Computed values

| crystal | symmetry | theory | net moment [μB per atom] |
|---|---|---|---|
| triclinic La6CrGe2S14 | P1 | DFT-r2SCAN | 0.00 |
| tetragonal V4CoIr5 | P4/mmm | DFT-r2SCAN | 0.26 |
| monoclinic CuPdBr4 | C2/m | r2SCAN+U+rVV10 | 0.00 |
| tetragonal VPd6Te | P4/mmm | DFT-r2SCAN | 0.00 |
| rhombohedral CsEu(SeO4)2 | R-3 | DFT-r2SCAN | 0.50 |
| monoclinic O2F | Cm | r2SCAN+rVV10 | 0.00 |
| monoclinic GdSBr | P2_1/c | r2SCAN+rVV10 | 0.00 |
| monoclinic K3Y2PaTe6 | C2/m | r2SCAN+rVV10 | 0.16 |